Simulation summary

compound, space group, system, method, V/N [Å^3/atom]
Ru8Si, "I4/mmm, No. 139", +1.2% uniaxial strain along [110], hybrid DFT (HSE06), 13